Computed values

Crystal; Case; Method; Remark; Result
the reaction CH3OH* → CH2OH* + H* on Ru(0001) precovered with 0.6 cymene per nm²; 1.59 nm² cell, cymene: p-cymene; r2SCAN+rVV10//rev-vdW-DF2; the same calculation in rev-vdW-DF2 missed its lab check on clean surfaces' barriers; "activation barrier from the adsorbed reactant 0.67 eV; reverse activation barrier from the separately adsorbed products 0.99 eV"
the reaction CH3CH2OH* → CH3CHOH* + H* on Ir(111) precovered with 1.9 (EtCp) per nm²; 1.61 nm² cell; optB88-vdW//rev-vdW-DF2; the same calculation in rev-vdW-DF2 missed its lab check on clean surfaces' barriers; "activation barrier from the adsorbed reactant 0.80 eV; reverse activation barrier from the separately adsorbed products 0.75 eV"
O2* → 2 O* on Cp-precovered Rh(211) (1.7 Cp/nm²); cell cross-section 1.78 nm^2; rev-vdW-DF2; "this method missed its lab check on clean surfaces' barriers; it may split as it lands; the search may have missed a lower arrangement of the layer"; activation barrier from the adsorbed reactant 0.20 eV